DFT results

1. tetragonal FeNi2InN [P4/mmm]: r2SCAN + spin-orbit coupling μ_orb of In (spins ∥ a) -0.001 μ_B
2. trigonal V3CrGa2N2 [P3m1]: r2SCAN + spin-orbit coupling μ_orb of Cr (spins ∥ [243]) -0.016 μ_B, μ_orb of Cr (spins ∥ a) -0.015 μ_B
3. orthorhombic YCo2AsN [Cmcm]: r2SCAN + spin-orbit coupling Co orbital magnetic moment (spin quantization axis along c) 0.055 μ_B, N orbital magnetic moment (spin quantization axis along c) 0.003 μ_B
4. BaMn2Sn2 [I4/mmm]: r2SCAN + spin-orbit coupling Mn orbital magnetic moment (spin quantization axis along c) 0.022 μ_B, μ_orb of Mn (spins ∥ a) 0.010 μ_B
5. Sr3Ag2Fe2O5S2 [I4/mmm]: r2SCAN + spin-orbit coupling Fe orbital magnetic moment (spin quantization axis along c) 0.018 μ_B, μ_orb of Fe (spins ∥ [110]) 0.018 μ_B
6. tetragonal TiFeNi2 [P4/mmm]: r2SCAN + spin-orbit coupling Fe orbital magnetic moment (spin quantization axis along c) 0.049 μ_B, Ni orbital magnetic moment (spin quantization axis along c) 0.019 μ_B, μ_orb of Fe (spins ∥ a) 0.044 μ_B, μ_orb of Ni (spins ∥ a) 0.018 μ_B
7. tetragonal Ru2MnGe [P4/mmm]: r2SCAN + spin-orbit coupling Ru orbital magnetic moment (spin quantization axis along c) 0.027 μ_B, Mn orbital magnetic moment (spin quantization axis along c) 0.030 μ_B, μ_orb of Ru (spins ∥ a) 0.017 μ_B, μ_orb of Mn (spins ∥ a) 0.024 μ_B
8. trigonal WCrAl [P3m1]: r2SCAN + spin-orbit coupling W orbital magnetic moment (spin quantization axis along c) 0.000 μ_B, Cr orbital magnetic moment (spin quantization axis along c) 0.001 μ_B, μ_orb of W (spins ∥ a) -0.022 μ_B